| Formula | Symmetry | Case | Functional | Remark | Result |
|---|---|---|---|---|---|
| Fe8N | - | (101) surface slab, slab thickness of about 8 Å | optPBE-vdW | - | electronic DOS in a window of about ±0.2 eV centered on the Fermi energy 0.943 states/eV per atom; electron spin polarization in an energy window around E_F -23.35 %; largest local magnetic moment (spin contribution) 2.782 Bohr magnetons |
| Y3Au4Ga2 | C2/m | (010) surface, 6.8 Å film | PBEsol | - | γ_surf 1.46 J m⁻² |
| cubic RhSbZn(110) surface | F-43m, #216 | 8.6 Å thick layer | HSE06 | - | workfunction 4.62 eV |
| trigonal O2SrZn(10-10) surface | P3121, #152 | 6.5 Å thick layer | PBEsol | - | E_vac − E_CBM 2.26 eV |
| trigonal Ga2Mn2Se5 | P-3m1, #164 | 2D sheet, number of layers: 2 | r²SCAN+rVV10 | not the ground state | magnetic moment per atom 1.11 μ_B/atom |
| Al3O6Y | - | (100) surface slab, thickness t ≈ 10 Å (ordered-cell indices), Lu substitution at the outermost Al sites | MS1 | - | IP 2.01 eV |
| tetragonal AlBaMg | P4/nmm, #129 | - | r2SCAN | - | lattice parameter a 4.883 Å; unit-cell parameter c 8.176 Å; theoretical density 3.213 g/cm^3; mean nearest-neighbour (NN) spacing 3.162 Å; mean interatomic distance between aluminum and its 4 nearest neighbouring atoms 2.930 Å |
| monazite-type LaAsO4 | P21/c | neutral As vacancy, 24-atom cell | GW (G₀W₀@r²SCAN) | - | theoretical largest E_g near the Fermi energy 4.387 eV; theoretical energy separation between the highest filled and lowest empty states 4.387 eV |
| tetragonal CuIr2Sc3 | P4/mmm, #123 | - | r2SCAN | - | volume 16.7 Å³ per atom |
| monoclinic As3MoPTa3 | Cm, #8 | - | PET-MAD-S 1.6 (machine-learned potential) | - | volume 16.7 Å³ per atom |
| monoclinic HfS8Sn3 | Pm, #6 | Nb at the Sn position (site 2 of 3), 1 of 6 replaced | MACE-MPA-0+D3(BJ) (machine-learned potential) | - | substitutional energy -1.39 eV |
| orthorhombic CaCl2O4 | Ccce, #68 | 2D sheet, 1 layer thick | rVV10 | - | average electron effective mass 0.90 m_0 |
| tetragonal Nb2Rh3Zn | P4/mmm, #123 | - | SevenNet-l3i5 (machine-learned potential) | - | formation energy -0.43 eV atom⁻¹ |
| orthorhombic ordered Sn0.25Si0.25Ge0.5(110) surface | Imm2, #44 | hydrogen-terminated film, 7.8 Å thick | PBEsol | - | IP 4.83 eV |
| tetragonal BiGaHf2Ni2 | I-42d, #122 | - | r2SCAN | - | average electron effective mass 0.55 m_0 |
| TiMoSi | Pnma | (001) surface, 16.1 Å film | r2SCAN | - | theoretical bandgap energy 0.00 eV |